First-principles data

Crystal  Space group  Case  Method  Remark  Initial-state Ge 2p ΔBE referenced to the defect-free host (1 atom, distance to defect center 4.0 Å, algebraic minimum over 2 nonequivalent sites at that distance) [eV]  Initial-state Ge 2p core-level binding energy shift relative to the pristine crystal, averaged over 2 atoms at 4.0 Å from the defect center (higher value of 2 inequivalent site types at that distance) [eV]  Average change in germanium 2p binding energy from its perfect-crystal value for 3 atoms 4.1 Å from the defect center (initial-state approximation) [eV]
diamond-cubic Ge  Fd-3m  Pt on Ge's site, at the measured lattice, charge -2  DFT-r2SCAN  such values missed their lab check; one k-point can split like atoms by about 0.3 eV  -0.58  -0.52  -0.60